Computed values

compound  system  theory  remark  result
conversion of the ring species cyclo[CCCH₂CHCHCHCHCH₂]* to cyclo[CCCH₂CHCHCHCHCH]* with release of H* onto Al/Ir-terminated IrAl(110)  -  r2SCAN+rVV10//rev-vdW-DF2  the same calculation in rev-vdW-DF2 missed its lab check  activation barrier from the adsorbed reactant 1.73 eV
dissociation of adsorbed SiH₂I into adsorbed SiHI and H on the Co/Si-terminated CoSi(100) surface  -  rev-vdW-DF2  this method missed its lab check; the top lies below the separated reactants or products  activation barrier from the adsorbed reactant 0.24 eV
BH₂OC(CF₃)(CHC(CF₃)(O))* → hfac* + BH₂* on Rh(211)  hfac: hexafluoroacetylacetonate  r2SCAN+rVV10//rev-vdW-DF2  the same calculation in rev-vdW-DF2 missed its lab check; the slab's lower magnetic state isn't used  activation barrier from the adsorbed reactant 1.34 eV; energy of the transition state relative to the gas-phase reactant -2.35 eV
CH₃NH* → CH₃* + NH* on Mo(110)  -  optB88-vdW//rev-vdW-DF2  the same calculation in rev-vdW-DF2 missed its lab check  activation barrier from the adsorbed reactant 1.26 eV
MoO(OH)Cl₂(a) → MoO₂Cl₂(a) + H(a) on the Si-terminated (110) face of Mo₃Si  -  rev-vdW-DF2  this method missed its lab check  activation barrier from the adsorbed reactant 1.16 eV
elementary step C₂H₅* + * → CH₃* + CH₂* on tetragonal WSi₂(112) with Si termination  -  r2SCAN+rVV10//rev-vdW-DF2  the same calculation in rev-vdW-DF2 missed its lab check  activation barrier from the adsorbed reactant 2.55 eV
the reaction CHCCH* → CHC* + CH* on Si-terminated hexagonal MoSi2(10-11)  -  RPBE//rev-vdW-DF2  -  activation barrier from the adsorbed reactant 1.97 eV
the reaction Al(N(CH3)2)(Me-amd)* → Al(N(CH3)2)* + Me-amd* on Al/Rh-terminated RhAl(110)  Me-amd: N,N'-dimethylacetamidinate  rev-vdW-DF2  this method missed its lab check  activation barrier from the adsorbed reactant 1.12 eV
the reaction SiH2Cl2* → SiHCl2* + H* on Si-terminated ZrSi2(021) (axes c < a < b)  -  r2SCAN+rVV10//rev-vdW-DF2  the same calculation in rev-vdW-DF2 missed its lab check  activation barrier from the adsorbed reactant 0.11 eV; energy of the transition state relative to the gas-phase reactant -0.35 eV
the reaction CHNH* → HCN* + H* on Ir(111)  -  rev-vdW-DF2  this method missed its lab check  activation barrier from the adsorbed reactant 1.34 eV
reaction Ru(dmbd)* → Ru* + dmbd* on Ru/Si-terminated CsCl-type RuSi(110)  dmbd: 2,3-dimethylbutadiene  rev-vdW-DF2  this method missed its lab check; the barrier may be too low, as DFT didn't follow the whole path; DFT didn't follow the whole path; the saddle is mainly another motion than the bond's breaking  activation barrier from the adsorbed reactant 1.98 eV
Ru(C₂H₄)Cl₃(ads) → RuCl₃(ads) + C₂H₄(ads) on RuAl(100) with Al termination  -  optB88-vdW//rev-vdW-DF2  the same calculation in rev-vdW-DF2 missed its lab check; the program warned about an electronic state  activation barrier from the adsorbed reactant 1.37 eV